With ωB97M-V//ωB97X-D3(BJ), we obtain for the gas-phase DEA pathway of Rh(NH2)3 with Rh(NH2)2⁻ as the ionic fragment and NH2 as the neutral fragment (remark: not checked against measurements; a ground state's spin is unsure) a thermochemical threshold Eth(0 K) of 1.44 eV.